Calculated properties

HSE06 on r2SCAN+rVV10 geometries predicts that layered hexagonal (held flat) GaN with Lu on 16.7% of the cation sites (clamped to the wurtzite phase's (0001) plane at 0% biaxial strain, one quasi-random Ga40Lu8N48 cell) (remark: not checked against measurements) has a highest occupied level with respect to that of the wurtzite film, using the anions for alignment of 0.53 eV and a bottom of the conduction band relative to that in the wurtzite film after aligning at the anion sites of 0.18 eV.

HSE06 on r2SCAN+rVV10 geometries gives boron-doped AlN, hexagonal BN-like polymorph with planarity enforced, 4.17% cation-site doping (on a wurtzite-phase (0001) template at -2% epitaxial strain, single quasirandom Al46B2N48 supercell) (remark: not checked against measurements) a highest occupied level with respect to that of the wurtzite film, using the anions for alignment of 1.29 eV and a bottom of the conduction band relative to that in the wurtzite film after aligning at the anion sites of 0.32 eV.

HSE06 on r2SCAN+rVV10 geometries predicts that AlN, layered hexagonal, buckling suppressed by constraint, cation-site dopants Mg (16.7%) and Ta (8.33%) (on a wurtzite-phase (0001) template at -2% epitaxial strain, single quasirandom Al36Mg8Ta4N48 supercell) (remark: not checked against measurements) has a highest occupied level with respect to that of the wurtzite film, using the anions for alignment of 0.91 eV and a bottom of the conduction band relative to that in the wurtzite film after aligning at the anion sites of -0.54 eV.

HSE06 on r2SCAN+rVV10 geometries predicts that indium-doped GaN, hexagonal BN-like polymorph with planarity enforced, 33.3% cation-site doping (on a wurtzite-phase (0001) template at +3% epitaxial strain, single quasirandom Ga32In16N48 supercell) (remark: not checked against measurements) has a highest occupied level with respect to that of the wurtzite film, using the anions for alignment of 0.07 eV and a bottom of the conduction band relative to that in the wurtzite film after aligning at the anion sites of 0.26 eV.

HSE06 on r2SCAN+rVV10 geometries gives layered hexagonal (held flat) ZnO (clamped to the wurtzite phase's (0001) plane at +3% biaxial strain) (remark: not checked against measurements) a highest occupied level with respect to that of the wurtzite film, using the anions for alignment of 0.08 eV and a bottom of the conduction band relative to that in the wurtzite film after aligning at the anion sites of 0.37 eV.

HSE06 on r2SCAN+rVV10 geometries predicts that lutetium-doped AlN, hexagonal BN-like polymorph with planarity enforced, 33.3% cation-site doping (on a wurtzite-phase (0001) template at -2% epitaxial strain, single quasirandom Al32Lu16N48 supercell) (remark: not checked against measurements) has a highest occupied level with respect to that of the wurtzite film, using the anions for alignment of 1.02 eV and a bottom of the conduction band relative to that in the wurtzite film after aligning at the anion sites of -0.45 eV.

HSE06 on r2SCAN+rVV10 geometries predicts that gallium-doped Al0.75Sc0.25N, hexagonal BN-like polymorph with planarity enforced, 16.7% cation-site doping (on a wurtzite-phase (0001) template at -3% epitaxial strain, single quasirandom Al28Sc12Ga8N48 supercell) (remark: not checked against measurements) has a highest occupied level with respect to that of the wurtzite film, using the anions for alignment of 1.17 eV and a bottom of the conduction band relative to that in the wurtzite film after aligning at the anion sites of -0.18 eV.

HSE06 on r2SCAN+rVV10 geometries gives boron-doped AlN, hexagonal BN-like polymorph with planarity enforced, 8.33% cation-site doping (on a wurtzite-phase (0001) template at -2% epitaxial strain, single quasirandom Al44B4N48 supercell) (remark: not checked against measurements) a highest occupied level with respect to that of the wurtzite film, using the anions for alignment of 0.86 eV and a bottom of the conduction band relative to that in the wurtzite film after aligning at the anion sites of 0.00 eV.

HSE06 on r2SCAN+rVV10 geometries gives lanthanum-doped Al0.75Sc0.25N, hexagonal BN-like polymorph with planarity enforced, 8.33% cation-site doping (on a wurtzite-phase (0001) template at +2% epitaxial strain, single quasirandom Al32Sc12La4N48 supercell) (remark: not checked against measurements) a highest occupied level with respect to that of the wurtzite film, using the anions for alignment of 0.75 eV and a bottom of the conduction band relative to that in the wurtzite film after aligning at the anion sites of -0.39 eV.

HSE06 on r2SCAN+rVV10 geometries gives scandium-doped GaN, hexagonal BN-like polymorph with planarity enforced, 16.7% cation-site doping (on a wurtzite-phase (0001) template at -2% epitaxial strain, single quasirandom Ga40Sc8N48 supercell) (remark: not checked against measurements) a highest occupied level with respect to that of the wurtzite film, using the anions for alignment of 0.30 eV and a bottom of the conduction band relative to that in the wurtzite film after aligning at the anion sites of 0.03 eV.

HSE06 on r2SCAN+rVV10 geometries predicts that layered hexagonal (held flat) AlN with Lu on 8.33% of the cation sites (clamped to the wurtzite phase's (0001) plane at -3% biaxial strain, one quasi-random Al44Lu4N48 cell) (remark: not checked against measurements) has a highest occupied level with respect to that of the wurtzite film, using the anions for alignment of 1.29 eV and a bottom of the conduction band relative to that in the wurtzite film after aligning at the anion sites of 0.07 eV.

HSE06 on r2SCAN+rVV10 geometries predicts that layered hexagonal (held flat) AlN with Sc on 41.7% of the cation sites (clamped to the wurtzite phase's (0001) plane at 0% biaxial strain, one quasi-random Al28Sc20N48 cell) (remark: not checked against measurements) has a highest occupied level with respect to that of the wurtzite film, using the anions for alignment of 1.38 eV and a bottom of the conduction band relative to that in the wurtzite film after aligning at the anion sites of -0.76 eV.

HSE06 on r2SCAN+rVV10 geometries predicts that yttrium-doped GaN, hexagonal BN-like polymorph with planarity enforced, 8.33% cation-site doping (on a wurtzite-phase (0001) template at 0% epitaxial strain, single quasirandom Ga44Y4N48 supercell) (remark: not checked against measurements) has a highest occupied level with respect to that of the wurtzite film, using the anions for alignment of 0.28 eV and a bottom of the conduction band relative to that in the wurtzite film after aligning at the anion sites of 0.15 eV.

HSE06 on r2SCAN+rVV10 geometries gives scandium-doped AlN, hexagonal BN-like polymorph with planarity enforced, 8.33% cation-site doping (on a wurtzite-phase (0001) template at -3% epitaxial strain, single quasirandom Al44Sc4N48 supercell) (remark: not checked against measurements) a highest occupied level with respect to that of the wurtzite film, using the anions for alignment of 1.70 eV and a bottom of the conduction band relative to that in the wurtzite film after aligning at the anion sites of -0.12 eV.

HSE06 on r2SCAN+rVV10 geometries gives lanthanum-doped Al0.75Sc0.25N, hexagonal BN-like polymorph with planarity enforced, 16.7% cation-site doping (on a wurtzite-phase (0001) template at +3% epitaxial strain, single quasirandom Al28Sc12La8N48 supercell) (remark: not checked against measurements) a highest occupied level with respect to that of the wurtzite film, using the anions for alignment of 0.51 eV and a bottom of the conduction band relative to that in the wurtzite film after aligning at the anion sites of -0.36 eV.

HSE06 on r2SCAN+rVV10 geometries predicts that layered hexagonal (held flat) Al0.67Sc0.33N with B on 8.33% of the cation sites (clamped to the wurtzite phase's (0001) plane at -2% biaxial strain, one quasi-random Al28Sc16B4N48 cell) (remark: not checked against measurements) has a highest occupied level with respect to that of the wurtzite film, using the anions for alignment of 0.40 eV and a bottom of the conduction band relative to that in the wurtzite film after aligning at the anion sites of -0.38 eV.

HSE06 on r2SCAN+rVV10 geometries predicts that layered hexagonal (held flat) GaN with Lu on 8.33% of the cation sites (clamped to the wurtzite phase's (0001) plane at 0% biaxial strain, one quasi-random Ga44Lu4N48 cell) (remark: not checked against measurements) has a highest occupied level with respect to that of the wurtzite film, using the anions for alignment of 0.37 eV and a bottom of the conduction band relative to that in the wurtzite film after aligning at the anion sites of 0.20 eV.

HSE06 on r2SCAN+rVV10 geometries gives magnesium-doped ZnO, hexagonal BN-like polymorph with planarity enforced, 16.7% cation-site doping (on a wurtzite-phase (0001) template at +2% epitaxial strain, single quasirandom Zn40Mg8O48 supercell) (remark: not checked against measurements) a highest occupied level with respect to that of the wurtzite film, using the anions for alignment of 0.08 eV and a bottom of the conduction band relative to that in the wurtzite film after aligning at the anion sites of 0.43 eV.

HSE06 on r2SCAN+rVV10 geometries gives boron-doped Al0.67Sc0.33N, hexagonal BN-like polymorph with planarity enforced, 16.7% cation-site doping (on a wurtzite-phase (0001) template at 0% epitaxial strain, single quasirandom Al24Sc16B8N48 supercell) (remark: not checked against measurements) a highest occupied level with respect to that of the wurtzite film, using the anions for alignment of 0.65 eV and a bottom of the conduction band relative to that in the wurtzite film after aligning at the anion sites of -0.20 eV.

HSE06 on r2SCAN+rVV10 geometries gives gallium-doped Al0.67Sc0.33N, hexagonal BN-like polymorph with planarity enforced, 8.33% cation-site doping (on a wurtzite-phase (0001) template at +1% epitaxial strain, single quasirandom Al28Sc16Ga4N48 supercell) (remark: not checked against measurements) a highest occupied level with respect to that of the wurtzite film, using the anions for alignment of 1.23 eV and a bottom of the conduction band relative to that in the wurtzite film after aligning at the anion sites of -0.45 eV.

HSE06 on r2SCAN+rVV10 geometries predicts that gadolinium-doped AlN, hexagonal BN-like polymorph with planarity enforced, 16.7% cation-site doping (on a wurtzite-phase (0001) template at 0% epitaxial strain, single quasirandom Al40Gd8N48 supercell) (remark: not checked against measurements; 4f levels left out) has a highest occupied level with respect to that of the wurtzite film, using the anions for alignment of 1.00 eV and a bottom of the conduction band relative to that in the wurtzite film after aligning at the anion sites of -0.30 eV.

HSE06 on r2SCAN+rVV10 geometries gives layered hexagonal (held flat) AlN with Gd on 33.3% of the cation sites (clamped to the wurtzite phase's (0001) plane at 0% biaxial strain, one quasi-random Al32Gd16N48 cell) (remark: not checked against measurements; 4f levels left out) a highest occupied level with respect to that of the wurtzite film, using the anions for alignment of 0.61 eV and a bottom of the conduction band relative to that in the wurtzite film after aligning at the anion sites of -0.43 eV.

HSE06 on r2SCAN+rVV10 geometries predicts that layered hexagonal (held flat) AlN with La on 16.7% of the cation sites (clamped to the wurtzite phase's (0001) plane at +2% biaxial strain, one quasi-random Al40La8N48 cell) (remark: not checked against measurements) has a highest occupied level with respect to that of the wurtzite film, using the anions for alignment of 0.47 eV and a bottom of the conduction band relative to that in the wurtzite film after aligning at the anion sites of 0.10 eV.

HSE06 on r2SCAN+rVV10 geometries gives layered hexagonal (held flat) GaN with B on 8.33% of the cation sites (clamped to the wurtzite phase's (0001) plane at +2% biaxial strain, one quasi-random Ga44B4N48 cell) (remark: not checked against measurements) a highest occupied level with respect to that of the wurtzite film, using the anions for alignment of -0.01 eV and a bottom of the conduction band relative to that in the wurtzite film after aligning at the anion sites of 0.04 eV.